Calculated properties

1. orthorhombic PdSi (palladium monosilicide) in #62, Si-rich by 0.2 at.%: RPBE + transition-state theory with r2SCAN vibrations (remark: the same calculation in r2SCAN missed its lab check on diffusion in compounds; a lower path may exist) Arrhenius activation energy at 300 °C of the net-transport (not tracer) diffusivity of Pd (along b) 1.21 eV, log10 of the net-transport (not tracer) diffusivity of Pd in cm²/s at 100 °C (along b) -21.9, log10 of the net-transport (not tracer) diffusivity of Pd in cm²/s at 300 °C (along b) -16.5, log10 of the net-transport (not tracer) diffusivity of Pd in cm²/s at 400 °C (along b) -14.9
2. Pd2Si in P-62m, stoichiometric crystal: RPBE + transition-state theory with r2SCAN vibrations (remark: the same calculation in r2SCAN missed its lab check on diffusion in compounds; the crystal distorts easily, so it may depend on the cell; a lower path may exist) Arrhenius activation energy at 300 °C of the net-transport (not tracer) diffusivity of Pd (in the basal plane) 0.86 eV